formula; space group; case; theory; remark; result
amorphous Ga-Zn oxide (Ga:Zn = 2:1); -; "O atom (bonded to 1 Ga and 2 Zn; 3.62 Å from the defect) at interstitial H (charge -1; as H on metal; nearest metals Ga at 1.7 Å, Ga at 1.8 Å, Ga at 3.2 Å, Ga at 3.3 Å and Ga at 3.6 Å)"; HSE06 on r2SCAN geometries; "such values missed their lab check; a learned potential made the glass; usually not the lowest form at this charge; includes a lasting rearrangement of the glass"; oxygen-17 quadrupolar coupling C_Q 5.07 MHz
amorphous HfSiO4; -; reaction Hf-O + NH3 → Hf-NH2 + H-O of one molecule with one Hf-O bond, lowest found in a search over such bonds; PBE0-D3(BJ) on r2SCAN+rVV10 geometries; "barely checked against measurements; a learned potential made the glass; probably about 0.2 eV too low, to judge by coupled cluster on molecules; the search is unsure in glasses with a metal; the attacked bond doesn't fully break"; ΔE‡ (relative to the separated gas molecule and glass) -0.23 eV
Rh; Fm-3m; V solute substituting for Rh at the 60° dislocation with Burgers vector 1/2⟨110⟩, b = 1/2⟨110⟩, ξ ∥ ⟨110⟩, (111) glide plane, defect repeated periodically every 8.0 Å along the line; RPBE on PBEsol geometries; the same calculation in r2SCAN missed its lab check in other metals; defect–dislocation binding energy, positive for attraction 0.12 eV
gaseous SnMe3(SiMe3)⁻; -; doublet, anion of: trimethyl(trimethylsilyl)tin; ωB97X-D3(BJ); the ion is at best metastable; "Hirshfeld charge q(Sn) 0.16 e; least positive q_Hirshfeld on one Me ligand -0.31 e; most positive Hirshfeld ligand charge q(CH3) -0.25 e; Hirshfeld charge on the trimethylsilyl ligand -0.34 e; spin population (Hirshfeld) of the tin atom 0.40; min. Hirshfeld spin pop., single CH3 ligand 0.01"
the gas-phase reaction Ta(NtBu)(OtBu)3 → Ta(NtBu)(OH)(OtBu)2 + Me2C=CH2; -; -; ωB97M-V//PBE0-D3(BJ); not checked against measurements; "ΔH_rxn at 298 K 78.2 kJ mol⁻¹; ΔrG (298 K, 1 bar) 18 kJ mol⁻¹; ΔrG (500 K, 1 bar) -26 kJ mol⁻¹; ΔrG (700 K, 1 bar) -70 kJ mol⁻¹"
O1 Zn1; -; fluorine atom occupying an oxygen lattice site (F(O)), q = +1; r²SCAN; -; "on-site spring constant k_min of fluorine in the most compliant direction 4.1 eV/Å²; middle eigenvalue of the on-site force-constant matrix of F 4.4 eV/Å²; F self-force constant along the stiffest principal axis 4.4 eV/Å²"
α-Al2O3; -; carbon atom occupying an oxygen lattice site neighboring a hydrogen interstitial defect (C(O)–H(i)), charge -1, atom: Al with 5 O at 1.87 to 2.09 Å and 1 C at 1.88 Å, 1.9 Å from the defect; r2SCAN ΔSCF; such values missed their lab check, which had only other elements; "Al 2p XPS chemical shift relative to the defect-free host -1.58 eV; Al 2p initial-state CLS vs. defect-free bulk -1.39 eV; final-state contribution to the Al 2p core-level shift relative to the perfect crystal -0.19 eV"
aqueous [Hf(NH3)(OH)2(H2O)5]²⁺; -; dodecahedral, singlet; ωB97M-V/SMD//B3LYP-D4 with no outer waters; -; "IAO charge on Hf 1.73 e; intrinsic atomic orbital charge on the ammonia ligand 0.25 e; average IAO charge per water ligand 0.19 e; average IAO charge per hydroxide ligand -0.47 e; charge of the most positive hydrogen atom in the intrinsic atomic orbital basis 0.443 e"